Calculated properties

CHOH adsorbed on (CH3)3CN-precovered Mo(321) with 3.0 (CH3)3CN per nm², slab cell with a surface area of 1.67 nm² | rev-vdW-DF2 (remark: this method missed its lab check on clean surfaces; the layer rearranges into a lower form than its reference; the search may have missed a lower arrangement of the layer; the clean surface's cell may differ in width) | change in adsorption energy relative to the clean surface (positive = weaker binding): 0.25 eV
SiH2I adsorbed on a Co/Si-terminated CoSi(100) slab already carrying 0.6 iPr-dad per nm², 1.56 nm² cell, iPr-dad: 1,4-diisopropyl-1,4-diazabutadiene | r2SCAN+rVV10//rev-vdW-DF2 (remark: the same calculation in rev-vdW-DF2 missed its lab check on clean surfaces; the slab's lower magnetic state isn't used; the clean surface's cell may differ in width) | change in adsorption energy relative to the clean surface (positive = weaker binding): -0.15 eV
SiH3CH3 adsorbed on Ni/Si-terminated NiSi(111) precovered with 1.3 iPr-amd per nm², 1.54 nm² cell, iPr-amd: N,N'-diisopropylacetamidinate | r2SCAN+rVV10//rev-vdW-DF2 (remark: the same calculation in rev-vdW-DF2 missed its lab check on clean surfaces; an adsorbed state may be short-lived; the clean surface's cell may differ in width) | change in adsorption energy relative to the clean surface (positive = weaker binding): -0.03 eV
HCOOH adsorbed on Ir(211) precovered with 1.6 hfac per nm², 1.82 nm² cell, hfac: hexafluoroacetylacetonate | r2SCAN+rVV10//rev-vdW-DF2 (remark: the same calculation in rev-vdW-DF2 missed its lab check on clean surfaces; the clean surface's cell may differ in width) | change in adsorption energy relative to the clean surface (positive = weaker binding): -0.36 eV
Rh(Me-amd)(CO)2 adsorbed on Rh(111) precovered with 15.9 Zn per nm², 1.57 nm² cell, Me-amd: N,N'-dimethylacetamidinate | rev-vdW-DF2 (remark: this method missed its lab check on clean surfaces; a ligand is bound by another atom than usual) | change in adsorption energy relative to the clean surface (positive = weaker binding): 2.24 eV
chd adsorbed on Ru(0001) precovered with 11.8 F per nm², 1.02 nm² cell, chd: 1,3-cyclohexadiene | RPBE//rev-vdW-DF2 (remark: the same calculation in rev-vdW-DF2 missed its lab check on clean surfaces; includes a transfer of charge that depends on the cell, and is probably overstated; it binds differently on the clean surface) | change in adsorption energy relative to the clean surface (positive = weaker binding): 0.28 eV
Co(acac)2 adsorbed on Si-terminated CoSi2(111) precovered with 4.0 CH3 per nm², 1.49 nm² cell, acac: acetylacetonate | optB88-vdW//rev-vdW-DF2 (remark: the same calculation in rev-vdW-DF2 missed its lab check on clean surfaces; the surface itself rearranges; it binds differently on the clean surface) | change in adsorption energy relative to the clean surface (positive = weaker binding): 0.47 eV